Simulation summary

formula & space group & system & theory & result \\
\hline
Ti2RuPt5 & Pbam & neutral Ti-on-Ru antisite, 32-atom cell, from the pure elements & r²SCAN & defect formation energy -0.71 eV \\
Y2O2BrI & #99 & free-standing 2D crystal, thickness 1 layer & HSE12 & calculated band gap 4.83 eV \\
InAu2SnBi & C2/m & - & GGA-PBEsol & density of states within about 0.2 eV of the Fermi level 0.407 states/eV per atom \\
intermetallic Ta8V & #139 & - & r²SCAN & lattice constant a 9.825 Å; lattice constant c 3.269 Å \\
MgAgSn & I4/mmm & neutral B interstitial, 30-atom cell & r2SCAN+SOC & density of states within about 0.4 eV of the Fermi level 0.343 states/eV per atom \\
GaBP2 & #65 & - & evGW0@PBEsol & calculated band gap 1.15 eV \\
Zr6GaAl & P-6m2 & neutral Ga-on-Zr antisite (site 1 of 2), 48-atom cell, from the pure elements & GGA-PBEsol & defect formation energy -0.27 eV \\
V6W5Mo & C2/m & Nb substituting for W (site 2 of 3), 1 in 10 & r2SCAN+SOC & density of states within about 0.4 eV of the Fermi level 0.954 states/eV per atom \\